First-principles data

| Formula | Space group | Functional | Result |
|---|---|---|---|
| double perovskite Cs$_{2}$AgInF$_{6}$ | - | r2SCAN+rVV10 | density 5.51 g/cm³; energy above competing phases -24 meV/atom; cohesive energy 3.95 eV/atom |
| intermetallic HfRh$_{2}$Zn | Fm$\bar{3}$m, cubic | r2SCAN meta-GGA | width of the hyperbolic range of photon energy 0.00 eV; chroma C* 19; lightness L* 72; redness a* 19; yellowness b* 3; least plasma energy over polarisations 2.94 eV |